- TiSi₂O₆ (space group C2, monoclinic): PBE+U (remark: doubtful: it includes the strain energy of another functional's geometry) enthalpy of mixing ΔH_mix from the P3221 end members SiO₂ and TiO₂ 3.721 meV/atom
- Ti₂SiO₆ (space group C2, monoclinic): MACE-MPA-0 (machine-learned potential) enthalpy of mixing ΔH_mix from the P3221 end members SiO₂ and TiO₂ 19.88 meV/atom